PBEsol gives B2 NiGa an electronic density of states near the Fermi level (within about 0.2 eV) of 0.455 states/eV per atom and an avg. Fermi velocity vF of 6.705 10⁵ m/s. LDA gives FeCo3 (Cmmm) ((001) in-plane biaxial strain of +2.4%) an electronic density of states near the Fermi level (within about 0.2 eV) of 1.631 states/eV per atom, an avg. Fermi velocity vF of 2.203 10⁵ m/s, a near-EF spin polarization of -1.94 %, a largest atomic spin magnetic moment of 1.957 μ_B, an E_strained − E_unstrained of 12.49 meV atom⁻¹ and a mean in-plane normal stress in the tension-positive convention of 8.445 GPa.